Computed values

compound, symmetry, functional, remark, formation energy [eV per atom]
Sc2In2AlN5, I4mm, DFT-PBE, -, -0.78
PtAg2Cu3, #99, PET-OMat-S (machine-learned potential), -, -0.01
ordered Si0.5Ge2.5N4, #6, DFT-PBEsol, -, -0.32
HgZn3Se2Te2, #25, DFT-PBEsol, -, -0.41
Co2ZrSn2, #139, AM05, doubtful: it includes the strain energy of another functional's geometry, -0.07
AgCuAl2, #25, PET-MAD-S 1.6 (machine-learned potential), -, -0.05
NaICl2, #166, DFT (LDA), -, -1.10
BaSnF6, #148, DFT-PBE, -, -3.07